Mn3 Pt1 S8 (space group R-3m) was studied in r2SCAN+rVV10, where its binding energy per atom relative to free atoms (SOC included) equals 4.05 eV atom⁻¹.